Calculations on the 119Sn Mössbauer spectrum of SrRh2Sn2 (P4/nmm) with r2SCAN yield an average isomer shift relative to CaSnO₃ or SnO₂ of 1.73 mm/s.